Calculated properties

Ga2AlPAs2 (#5), lead substituting for gallium (next to 3 As and 1 P), 1/12 substitution / DFT (r2SCAN) / lattice constant a 5.640 Å / lattice constant b 16.92 Å / lattice constant c 5.651 Å / mean distance from the doped site to its 4 nearest neighbours 2.713 Å / change in volume per atom 2.454 %
L10 NiPt, vanadium substituting for nickel, 1/16 substitution / DFT (r2SCAN) (remark: doubtful) / lattice constant a 2.709 Å / lattice constant c 3.589 Å / mean distance from the doped site to its 12 nearest neighbours 2.650 Å / change in volume per atom 0.384 %
Ta5Ni4P4 (P-1), Al substituting for Ni, 1 in 8 / DFT (r2SCAN) / lattice constant a 3.508 Å / lattice constant b 7.279 Å / lattice constant c 7.197 Å / mean distance from the doped site to its 3 nearest neighbours 2.412 Å / change in volume per atom 0.975 %
Y2CuSe (#166), zirconium substituting for yttrium, 1/14 substitution / DFT (r2SCAN) / lattice constant a 3.904 Å / lattice constant c 21.24 Å / mean distance from the doped site to its 6 nearest neighbours 2.649 Å / change in volume per atom -1.825 %
YMnSiN, (100) film, about 7 Å thick (on the ordered crystal's own axes) / DFT (PBEsol) / lattice constant a 3.605 Å / lattice constant b 8.397 Å / mean distance to the nearest neighbour 2.033 Å / height between the outermost atoms 5.824 Å
KAcSeTe (#160) / DFT (r2SCAN) / lattice constant a 4.704 Å / lattice constant c 23.84 Å
Rh2Al5 (#194), cadmium substituting for aluminum (next to 6 Al and 6 Rh), 1/20 substitution / DFT (r2SCAN) / lattice constant a 7.949 Å / lattice constant c 7.892 Å / mean distance from the doped site to its 12 nearest neighbours 2.732 Å / change in volume per atom 2.008 %
SnGe4Si (#6) / DFT (r2SCAN) / lattice constant a 7.094 Å / lattice constant b 4.085 Å / lattice constant c 10.02 Å
Se (elemental selenium) (#15) / rev-vdW-DF2 / lattice constant a 5.553 Å / lattice constant b 8.210 Å / lattice constant c 5.130 Å / density 4.699 g/cm³ / mean distance to the nearest neighbour 2.324 Å / mean distance from Se to its 2 nearest neighbours 2.418 Å; vs observed: Se (hexagonal chains, P3121): density 4.81 g/cm³ (298 K)
MgTiIrAl (F-43m), Tl substituting for Al, 12.5% Tl / hybrid DFT (HSE06) / lattice constant a 6.230 Å / mean distance from the doped site to its 8 nearest neighbours 2.773 Å / change in volume per atom 1.632 %
Y4SiAs2Se (I-4m2) / DFT (r2SCAN) / lattice constant a 5.819 Å / lattice constant c 11.64 Å
Sc2Cu3Al (#194) / DFT (r2SCAN) / lattice constant a 5.145 Å / lattice constant c 8.071 Å
Nb2W2S7Te (Cm) / r2SCAN+D3(BJ) / lattice constant a 25.97 Å / lattice constant b 3.240 Å / lattice constant c 5.724 Å
ordered LaTa0.5Nb0.5O4 (#3) / DFT (r2SCAN) / lattice constant a 5.311 Å / lattice constant b 5.710 Å / lattice constant c 5.487 Å
SrPtGa3 (#107) / DFT (r2SCAN) / lattice constant a 4.381 Å / lattice constant c 10.64 Å
ScAg2O4 (#88) / DFT (r2SCAN) / lattice constant a 5.744 Å / lattice constant c 9.811 Å / density 6.662 g/cm³ / mean distance to the nearest neighbour 2.086 Å / mean distance from Sc to its 8 nearest neighbours 2.275 Å
Ga4Al4N7As (#8), mercury substituting for aluminum (site 3 of 4), Hg doping level: 12.5% / DFT (r2SCAN) / lattice constant a 22.41 Å / lattice constant b 3.208 Å / lattice constant c 5.775 Å / mean distance from the doped site to its 3 nearest neighbours 2.193 Å / change in volume per atom 3.185 %
CsBr2 (#139) / hybrid DFT (HSE06) / lattice constant a 5.059 Å / lattice constant c 22.75 Å / density 3.339 g/cm³ / mean distance to the nearest neighbour 3.009 Å / shortest distance between two atoms 2.406 Å
La3RhPt2In3 (#157), tin substituting for indium, 1/9 substitution / DFT (r2SCAN) / lattice constant a 7.760 Å / lattice constant c 4.106 Å / mean distance from the doped site to its 12 nearest neighbours 3.214 Å / change in volume per atom -0.077 %
ordered Mg0.25Hg0.25Zn0.5Te (#82), antimony substituting for mercury, 1/4 substitution / DFT (r2SCAN) / lattice constant a 6.455 Å / lattice constant c 12.31 Å / mean distance from the doped site to its 4 nearest neighbours 3.003 Å / change in volume per atom 1.832 %
In4NPAs2 (#25), germanium substituting for phosphorus, 1/4 substitution / DFT (r2SCAN) / lattice constant a 4.063 Å / lattice constant b 8.260 Å / lattice constant c 5.769 Å / mean distance from the doped site to its 4 nearest neighbours 2.618 Å / change in volume per atom 0.681 %
ZnAl2GeN4 (#121), silver substituting for zinc, 1/5 substitution / DFT (r2SCAN) / lattice constant a 4.506 Å / lattice constant c 8.672 Å / mean distance from the doped site to its 4 nearest neighbours 2.190 Å / change in volume per atom 1.361 %
YNi3Si3 (#139), gold substituting for nickel (5-fold site), 1/12 substitution / DFT (r2SCAN) / lattice constant a 3.956 Å / lattice constant c 24.91 Å / mean distance from the doped site to its 5 nearest neighbours 2.497 Å / change in volume per atom 2.609 %
ScAgS2 (P3m1) / hybrid DFT (HSE06) / lattice constant a 3.784 Å / lattice constant c 6.779 Å / density 4.286 g/cm³ / mean distance to the nearest neighbour 2.518 Å / mean distance from Sc to its 6 nearest neighbours 2.592 Å